Computed values

| Formula | Space group | System | Method | Remark | Result |
|---|---|---|---|---|---|
| Ba<sub>3</sub>Li<sub>4</sub>Sb<sub>4</sub> | Immm | crystal structure from r²SCAN, cell edges a, b, c in order of increasing length | PBEsol + Boltzmann transport with a constant relaxation time | the same calculation in r2SCAN missed its lab check on Hall coefficients for a constant mean free path; without dispersion, so weakly bound layers or chains may lie too far apart; it has a gap, or nearly one, in some functional, so may be no metal; a component's sign depends on the scattering that is assumed; so anisotropic that a polycrystal's value can lie far from the mean | normal Hall coefficient at 295 K (low field along a, negative for n-type conduction) 49.2 ×10⁻¹⁰ m³/C; low-field ordinary Hall constant at 295 K for a field applied along the b direction (positive if hole-like) 221 ×10⁻¹⁰ m³/C; low-field ordinary Hall coefficient R<sub>H</sub> at 295 K for B ∥ c 30.1 ×10⁻¹⁰ m³/C; ordinary Hall effect (OHE) coefficient averaged over orientations at 295 K (weak field, negative for electrons) 100 ×10⁻¹⁰ m³/C |
| reaction producing Ga(OH)<sub>2</sub>(OOH)(H<sub>2</sub>O) plus Ga(OH)<sub>3</sub>(H<sub>2</sub>O) from Ga(OH)<sub>2</sub>(OGa(OH)<sub>2</sub>(H<sub>2</sub>O))(H<sub>2</sub>O) and H<sub>2</sub>O<sub>2</sub> in aqueous medium | - | pure water as a continuum only, non-dissociated solutes at 1 mol/L | PBE0-D3(BJ)/SMD//B3LYP-D4 | checked against only a few measurements | Gibbs free energy change for the reaction at 25 °C 55.0 kJ mol⁻¹ |
| amorphous Ga2O3 | - | reaction Ga-O + H2O → Ga-OH + H-O of one molecule with one Ga-O bond, at one 1.89 Å bond picked for a low transition state, with the attacked Ga bonded to 5 O, and the leaving O to 3 Ga at angles of 103° and 118° to the bond, with the molecule beside it, before it reacts | r²SCAN+rVV10 | a learned potential made the glass; other bonds change too | attacked-Ga Bader charge 1.96 e; net Bader charge on the departing O -1.26 e; Bader charge q of the O from the incoming molecule -1.31 e; partial charge (Bader) on the transferred H 0.66 e |
| 4H-SiC(0001), with one H on each top Si atom | - | etch step (*C)2SiF2 + HF(g) → (*C)SiF3 + *CH (HF breaking the Si-C back bond; once the site has reacted with 1 HF), 0.98 nm² cell | rev-vdW-DF2//r²SCAN+rVV10 | r2SCAN+rVV10 missed its lab check on barriers; on the hexagonally stacked one of this polytype's two terraces | ΔE‡ relative to the adsorbed reactants 2.06 eV; ΔE<sub>TS</sub> vs. isolated reactants 1.86 eV |
| amorphous Si3N4 with 4.3 NH2 and 4.3 NH per nm² | - | reaction [C4H7O2]* + MoCl5 → Cl* + [C4H7O2]MoCl4 at a full inhibitor layer of butanoic acid (bound by nPrCOOH + NH2* → C4H7O2* + NH3; 4.3 per nm²), less one molecule per cell,, 1.16 nm² cell | optB88-vdW//r²SCAN+rVV10 | not checked against measurements; its edge-sharing tetrahedra may be unusually reactive; one patch of a glass that a learned potential made; the slab has a lower form | ΔE<sub>rxn</sub> (separated reactants → adsorbed products) -0.93 eV |
| bare copper(111) | - | reaction [C2H3O2]* + Ru(EtCp)2 → EtCp* + [C2H3O2]Ru(EtCp)* (Ru(EtCp)2 = bis(ethylcyclopentadienyl)ruthenium) at a full inhibitor layer of acetic acid (bound by AcOH → C2H3O2* + ½ H2; 6.7 per nm²), 1.48 nm² slab cell, gas phase at 10 Pa | transition-state theory on optB88-vdW//r²SCAN+rVV10 | not checked against measurements; a surface atom is drawn up, over an unknown barrier; from a constrained structure, not a true saddle; with estimated vibrations | activation energy of the reaction from the adsorbed state, from the local Arrhenius slope at 250 °C 4.10 eV; common logarithm of the forward reaction rate coefficient (per second, from the adsorbed state) at 250 °C -25.7; log10 of the reaction probability per impingement at T = 250 °C -38.6 |
| a-InGaZnO (In:Ga:Zn = 2:1:3) | - | H atom (neighbours Zn at 1.69 Å (which has 3 O), In at 2.10 Å (4 O); nearest O at 2.75 and 2.83 Å) at an O vacancy holding one H (charge 0; as H on metal; the missing O was bonded to 2 In, 1 Ga and 1 Zn; nearest metals Zn at 2.1 Å, In at 2.2 Å, In at 2.2 Å, Ga at 2.2 Å and Zn at 3.4 Å) | LAK on r²SCAN geometries | a learned potential made the glass; this form is never the stable one in HSE06 | N<sub>s</sub>↑ − N<sub>s</sub>↓ in the atom's PAW sphere 0.031 electrons |
| the gas-phase protolysis Al(N(CH3)2)3 + HCOOH → Al(N(CH3)2)2(HCOO) + HN(CH3)2 | - | - | ωB97X-D3(BJ) | - | distance between the newly bonded Al and O atoms in the first product 1.94 Å; Mayer's bond order for the new aluminum-oxygen bond in the first-listed product 1.20; Hirshfeld atomic charge of aluminum in product 1 0.56 e; distance between the newly bonded H and N atoms in the second product 1.01 Å; Mayer bond order of the second product's new hydrogen–nitrogen bond 0.98 |
| gaseous ReF3 | - | name: rhenium trifluoride | r²SCAN-D4//ωB97X-D3(BJ) | the singlet is spin-contaminated, so the true gap is probably about twice this | E(singlet) − E(triplet) 0.30 eV |
| gaseous AuCl3 | - | name: gold trichloride | ωB97M-V//ωB97X-D3(BJ) | not checked against measurements | vertical ionization energy 11.02 eV; IP_ad (cation rearranges during geometry optimization) 9.90 eV; vertical electron affinity (VEA) 4.22 eV; adiabatic electron affinity (AEA) 4.61 eV; E(neutral) − E(anion) at the anion's equilibrium geometry 4.92 eV |
| the gas-phase dissociative electron attachment e⁻ + BMe(OMe) → B(OMe) + CH3⁻ | - | - | r²SCAN-D4//ωB97X-D3(BJ) | not checked against measurements | thermochemical threshold E<sub>th</sub>(0 K) 2.68 eV |
| Ga_Ni defect 3.8 Å beneath the Si-terminated (111) surface of NiSi<sub>2</sub> | - | - | rev-vdW-DF2 | - | vertical offset of Ga above the highest atoms of the clean substrate -3.68 Å; Ga off-centering distance 0.13 Å; shortest d(Ga–Si) 2.50 Å; Bader effective charge of Ga -0.10 e; max. host atom displacement 0.32 Å |
| wurtzite Ga0.75Sc0.25N with Y on 4.17% of the cation sites | - | stress-free, one quasi-random Ga34Sc12Y2N48 cell, single domain | LDA | not checked against measurements | e33 piezoelectric coefficient 1.81 C/m²; e31 piezoelectric coefficient -0.57 C/m²; e15 piezoelectric coefficient -0.30 C/m²; effective piezoelectric stress coefficient e<sub>31</sub>,f of a clamped film -1.50 C/m² |
| gaseous (CH3)3CNNH2 | - | - | ωB97M-V//ωB97X-D3(BJ) | not checked against measurements | adiabatic electron affinity (AEA) 0.02 eV |
| gaseous Si(OMe)(OEt) | - | name: ethoxo(methoxo)silicon | B2GP-PLYP-D3(BJ)//ωB97X-D3(BJ) | not checked against measurements | vertical ionization energy 9.02 eV; first adiabatic ionization energy 8.31 eV |
| intermediate in the aqueous cleavage of the Si-N bond of Si(OH)2-NH in the ring Si(OH)2NH(SiH2NH)3 (a cluster model of silicon nitride) by H3PO4 | - | 3 further explicit waters, etchant at 1 mol/L, associative path; at this point: adduct | B3LYP-D4/C-PCM | - | interatomic distance r(Si-N) for the bond to the departing group 2.001 Å |
| oxygen vacancy near the a-HfO<sub>2</sub>/a-In<sub>3</sub>GaZn<sub>2</sub>O<sub>8</sub> interface | - | site in the amorphous In<sub>3</sub>GaZn<sub>2</sub>O<sub>8</sub> film, 1.7 Å off interface 1, bonds to 1 gallium, 2 indium and 1 zinc | HSE06 | one site in one model; the glass itself may hold the carrier; a nearby site is lower; a lower state of another sort isn't counted; a lower structure may be missing; this method missed its lab check; includes rebonding | offset ΔQ of the potential energy minima in the configuration coordinate diagram, +2/0 16.6 amu^½ Å |
| AlH<sub>2</sub>I* → AlH<sub>2</sub>* + I* on Al/Ir-terminated IrAl(110) | - | - | harmonic transition-state theory on rev-vdW-DF2 | this method missed its lab check on barriers; a bond is so stretched that an adsorbate may be little more than its pieces; the barrier may be far too high, as the path may not begin at the reactant's lowest pose; the saddle is mainly another motion than the bond's breaking | log10(k<sub>f</sub>/s⁻¹) at 200 °C 5.2; log10(k<sub>f</sub>/s⁻¹) at 300 °C 6.4; log10(k<sub>f</sub>/s⁻¹) at 400 °C 7.3; lg(k<sub>rev</sub>/s⁻¹) at 300 °C, site-normalised, unit coverages 6.2 |
| gaseous BiH2 | - | name: bismuth dihydride | binary-encounter-Bethe (BEB) theory on Hartree-Fock orbitals with an ωB97M-V threshold | not checked against measurements | rate coefficient for ionization by electron impact (Maxwell–Boltzmann distribution, k_BT_e = 2 eV) 5.5e-16 m³/s; rate coefficient for ionization by electron impact (Maxwell–Boltzmann distribution, k_BT_e = 3 eV) 3.3e-15 m³/s; rate coefficient for ionization by electron impact (Maxwell–Boltzmann distribution, k_BT_e = 5 eV) 1.6e-14 m³/s; rate coefficient for ionization by electron impact (Maxwell–Boltzmann distribution, k_BT_e = 10 eV) 6.2e-14 m³/s |
| single Fe atom on freestanding pristine monolayer 1T-PtS<sub>2</sub> | - | activated state for permeation through the membrane | r²SCAN+rVV10 | - | E<sub>def</sub> of the sheet 5.50 eV |
| reaction CoOBr(g) → CoO(g) + Br(g) | - | - | CCSD(T)//ωB97X-D3(BJ) | not checked against measurements | bond dissociation energy at 0 K 3.44 eV |
| gas-phase reaction BMe2(NEt2) → BMe2(NHEt) + C2H4 | - | - | PBE0-D3(BJ) | not checked against measurements | ΔH(298 K) of reaction 84.3 kJ mol⁻¹; reaction entropy at 298 K and 1 bar 173 J/(mol K) |
| a-InGaZnO (In:Ga:Zn = 4:1:1) | - | Zn atom (bonded to 4 O at 1.87 to 2.19 Å), melt-quench model no. 1, without defects | r²SCAN with semicore states | such values missed their lab check; a learned potential made the glass | nuclear quadrupole coupling constant C_Q of ⁶⁷Zn 30.6 MHz |
| AlH(CH<sub>3</sub>)Br/Al<sub>3</sub>Ti(110) (Al-terminated) | - | - | rev-vdW-DF2 | this method missed its lab check on binding energies | harmonic ΔG<sub>ads</sub> at 200 °C, 10 Pa -0.50 eV; harmonic ΔG<sub>ads</sub> at 300 °C, 10 Pa -0.23 eV; harmonic ΔG<sub>ads</sub> at 400 °C, 10 Pa 0.03 eV |
| Si(001)–Si<sub>4</sub>O<sub>5</sub>N<sub>2</sub> interface | - | added F atom (bonded to 1 Si at 1.58 Å; 2.9 Å into the amorphous Si4O5N2 from the interface) at a Si dangling bond (backed by two N and one O) with added F (charge 0; 2.4 Å into the amorphous Si4O5N2 from the interface) in a stack | PBEsol ΔSCF on HSE06 geometries | atoms' shifts narrowly missed their lab check; one small model of the interface | F 1s binding energy relative to the Si valence band maximum, calibrated to one experimental peak 686.39 eV |
| sphalerite-structure GaN:(Ca,Ti) with 8.33 at.% Ca and 8.33 at.% Ti relative to all cations | - | stress-free, Ga<sub>40</sub>Ca<sub>4</sub>Ti<sub>4</sub>N<sub>48</sub> SQS supercell, one configuration | HSE06 on r²SCAN+rVV10 geometries | not checked against measurements | VBM position with the wurtzite VBM as zero, anion-aligned 0.18 eV; conduction band edge position relative to the wurtzite conduction band edge, aligned at the anions -0.02 eV |
| gas-phase dissociative ionization e⁻ + Nb(NtBu)(OH) → Nb(NtBu)⁺ + OH + 2 e⁻ | - | - | r²SCAN-D4//ωB97X-D3(BJ) | not checked against measurements; a ground state's spin is unsure | thermochemical threshold E<sub>th</sub>(0 K) 11.21 eV |
| gaseous GeCl2(NMe2)2 | - | name: dichlorobis(dimethylamino)germane | ωB97M-V//ωB97X-D3(BJ) | - | proportion of Cl 3p character in the extra electron's orbital in the optimised anion structure 30 %; proportion of Ge 4p character in the extra electron's orbital in the optimised anion structure 23 %; proportion of Ge 4s character in the extra electron's orbital in the optimised anion structure 23 %; proportion of N 2p character in the extra electron's orbital in the optimised anion structure 15 %; RMS radius of the excess-electron orbital in the relaxed anion 2.2 Å |
| an isolated pair of neutral Ba atoms | - | lowest electronic state found, relative to the separate atoms | scalar-relativistic Hartree-Fock | not checked against measurements | pair interaction energy at an interatomic distance of 0.35 Å 10947.1 eV; pair interaction energy at an interatomic distance of 0.4 Å 7558.3 eV; pair interaction energy at an interatomic distance of 0.45 Å 5406.3 eV; pair interaction energy at an interatomic distance of 0.5 Å 3869.9 eV; pair interaction energy at an interatomic distance of 0.6 Å 2131.4 eV; pair interaction energy at an interatomic distance of 0.7 Å 1312.3 eV |
| gas-phase electron-impact dissociative ionization MoHCl<sub>3</sub> + e⁻ → H⁺ + MoCl<sub>3</sub> + 2e⁻ | - | - | PBE0-D3(BJ)//ωB97X-D3(BJ) | not checked against measurements | thermochemical threshold E<sub>th</sub>(0 K) 15.95 eV |
| gaseous HfCl2(OiPr) | - | name: dichloro(isopropoxo)hafnium | binary-encounter-Bethe (BEB) theory on Hartree-Fock orbitals with an ωB97M-V threshold | not checked against measurements; Hartree-Fock's electronic state may differ from DFT's | total electron-impact ionization cross section at the peak 19.1 Å²; peak position of the electron-impact ionization cross section 75 eV |
| p(2×2)-O/Ir(111) (0.25 ML, fcc hollow) | - | N atom (bonded to 2 C and Zr; N-C 1.37 to 1.45 Å, N-Zr 2.15 Å; one of 2 alike) of intact adsorbed ZrCp(NMe2)3, at a coverage of 0.98/nm² | RPBE ΔSCF on r²SCAN+rVV10 geometries | its lab check passed, but had no case like this | N 1s binding energy (referenced to the Fermi level, calibrated to one measured line) 397.42 eV |